First-principles data

crystal, symmetry, case, method, result
Ca2Mg3Au2Ga, Cm, "(010) surface, 4.4 Å film", r2SCAN meta-GGA, mean distance to the nearest neighbour 2.718 Å; distance between the film's outermost nuclei 2.526 Å; shortest distance between two atoms 2.582 Å
Cu1 Ge2 La1 Ni1, #129, "(100) facet, thickness t = 4.2 Å", r2SCAN meta-GGA, mean distance to the nearest neighbour 2.463 Å; distance between the film's outermost nuclei 3.016 Å; shortest distance between two atoms 2.321 Å
Rh1 Sb1, -, "(001) film, approx. thickness 10 Å, Bi instead of the outermost Sb", DFT (PBEsol), mean distance to the nearest neighbour 2.597 Å; height between the outermost atoms 8.752 Å; distance from a replaced site to the nearest atom of the rest of the film 2.737 Å
C1 N3 Ti6, #11, "(100) facet, thickness t = 8.0 Å", r2SCAN meta-GGA, mean distance to the nearest neighbour 2.022 Å; distance between the film's outermost nuclei 7.060 Å; shortest distance between two atoms 1.936 Å
Ag1 Cu2 Mg1, #119, "(100) facet, thickness t = 7.7 Å", r2SCAN meta-GGA, mean distance to the nearest neighbour 2.643 Å; distance between the film's outermost nuclei 6.096 Å; shortest distance between two atoms 2.601 Å
MgSn2As2, -, "(11-20) film, about 8 Å thick (on the ordered crystal's own axes), with Ge for the outermost Sn", DFT (PBEsol), mean distance to the nearest neighbour 2.592 Å; height between the outermost atoms 6.176 Å; distance from a replaced site to the nearest atom of the rest of the film 2.523 Å
Au5 In2, #15, "(110) facet, thickness t = 9.6 Å", DFT (PBEsol), mean distance to the nearest neighbour 2.732 Å; distance between the film's outermost nuclei 8.396 Å; shortest distance between two atoms 2.657 Å
scandium iodide, #148, "sheet, number of layers: 4", HSE06+D3, mean distance to the nearest neighbour 2.882 Å; height between the outermost atoms 24.46 Å; mean spacing of the layers 7.038 Å
Au1 In1 Ni1 Sn1, #12, "(010) facet, thickness t = 6.2 Å", r2SCAN meta-GGA, mean distance to the nearest neighbour 2.579 Å; distance between the film's outermost nuclei 4.220 Å; shortest distance between two atoms 2.520 Å
TlCdInBr6, -, "(11-20) film, about 10 Å thick, with Cl for the outermost Br", DFT (PBEsol), mean distance to the nearest neighbour 2.627 Å; height between the outermost atoms 10.43 Å; distance from a replaced site to the nearest atom of the rest of the film 2.399 Å
WAg, Cmme, "(001) surface, 9.3 Å film", r2SCAN meta-GGA, mean distance to the nearest neighbour 2.697 Å; distance between the film's outermost nuclei 6.939 Å; shortest distance between two atoms 2.658 Å
Al1 Ba1 Cu2, #194, "(10-10) facet, thickness t = 11.1 Å", r2SCAN meta-GGA, mean distance to the nearest neighbour 2.613 Å; distance between the film's outermost nuclei 9.946 Å; shortest distance between two atoms 2.397 Å
WPt2, -, "(010) film, about 8 Å thick, with Au for the outermost Pt", DFT (PBEsol), mean distance to the nearest neighbour 2.712 Å; height between the outermost atoms 6.083 Å; distance from a replaced site to the nearest atom of the rest of the film 2.723 Å
zinc metasilicate, #30, "(010) facet, thickness t = 10.8 Å", HSE06 hybrid DFT, mean distance to the nearest neighbour 1.753 Å; distance between the film's outermost nuclei 10.60 Å; shortest distance between two atoms 1.597 Å
Cu1 Sn2, #62, "(100) facet, thickness t = 10.7 Å", r2SCAN meta-GGA, mean distance to the nearest neighbour 2.653 Å; distance between the film's outermost nuclei 9.934 Å; shortest distance between two atoms 2.564 Å
YBO2Se, Cmc21, "(100) surface, 11.2 Å film", HSE06 hybrid DFT, mean distance to the nearest neighbour 1.811 Å; distance between the film's outermost nuclei 8.910 Å; shortest distance between two atoms 1.318 Å